First-principles data

At the LC-ωPBE level, Re_{Ge} in wurtz-stannite Ag2CdGeS4 (1 in 4) shows a computed gap between the highest occupied and lowest unoccupied levels of 6.136 eV, a cell spin magnetic moment of 1 μB and a largest atomic spin magnetic moment of 0.612 μB.